Computed values

scheelite-type LuVO4 (space group I41/a), K substituting for Lu, 1 in 8
functional: HSE06
remark: doubtful: the cell isn't fully relaxed
calculated widest gap near the Fermi level: 3.413 eV
calculated gap between filled and empty levels: 0.418 eV
net spin moment of the cell: 2 μB
largest spin moment on one atom: 0.278 μB
experimental value: undoped LuVO4 (I41/amd): band gap 3.8 eV (single crystal)

YAgCu (space group I4mm), (110) surface, 10.0 Å film
functional: OFR2
work function: 3.44 eV

Co₃Ir₄Fe (space group C2/m), Ni_{Ir} center, substitution level 1/16
functional: r2SCAN
remark: doubtful: the cells may be in different spin or electronic states, so their differences needn't come from the stated change
net spin moment of the cell: 36 μB

Rh₃V₂Mg(101) surface (space group P4/mmm), 10.9 Å thick film
functional: r2SCAN+rVV10
density of states within about 0.2 eV of the Fermi level: 0.795 states/eV per atom

Mo₃Hf₂Ge₄ (space group P2₁/c), As_{Ge} center (next to 1 Ge, 3 Hf and 5 Mo), substitution level 1/16
functional: HSE06
density of states within about 0.4 eV of the Fermi level: 0.492 states/eV per atom

PtScGe(001) surface (space group Pnma), 14.8 Å thick film
functional: HSE03
calculated band gap: 0.00 eV

Pt5Zn (space group P4/mmm), Pd substituting for Pt (site 2 of 3), 1 in 20
functional: r2SCAN+SOC
density of states within about 0.4 eV of the Fermi level: 0.964 states/eV per atom

Na₂Te₃Mo₃O₁₆ (space group C2), neutral Naᵢ center, 24-atom simulation cell
functional: PBEsol+U
net spin moment of the cell: 1 μB
largest spin moment on one atom: 0.778 μB